| Crystal | System | Theory | Remark | Mean energy of the lowest majority-spin Nb d level in the conduction band (above the valence band edge) [eV] | Bottom of the lowest majority-spin Nb d level in the conduction band (above the valence band edge) [eV] | Top of the lowest majority-spin Nb d level in the conduction band (above the valence band edge) [eV] | Occupancy of the lowest majority-spin Nb d level in the conduction band [%] | Share on Nb of the lowest majority-spin Nb d level in the conduction band [%] |
|---|---|---|---|---|---|---|---|---|
| Nb-doped InGaZnO4 (R3m, 11.1% of Ga sites substituted, 1.4×10²¹ cm⁻³) | crystal with Ga and Zn in separate layers, periodic array of neutral dopants, at the undoped r2SCAN lattice, site symmetry m, no spin-orbit coupling | TASK on r2SCAN geometries | not checked against measurements; another form is close in energy, and other methods may prefer it | 2.99 | 2.98 | 3.00 | 100 | 77 |
| InGaZnO4 (R3m) with Nb on 6.25% of the Ga sites (7.7×10²⁰ cm⁻³) | crystal with Ga and Zn in separate layers, periodic array of neutral dopants, at the undoped r2SCAN lattice, site symmetry m, no spin-orbit coupling | LAK on r2SCAN geometries | not checked against measurements; another form is close in energy, and other methods may prefer it | 2.73 | 2.72 | 2.74 | 98 | 74 |
| niobium-doped P6₃mc ZnO with 2.08% substitution on the zinc sublattice (8.8×10²⁰ dopant atoms/cm³) | periodic array of neutral dopants, at the undoped r2SCAN lattice, site symmetry m, no spin-orbit coupling | TASK on r2SCAN geometries | not checked against measurements; another form is close in energy, and other methods may prefer it; dopant states pin the Fermi level, so the carrier count is an estimate | 2.70 | 2.69 | 2.71 | 100 | 76 |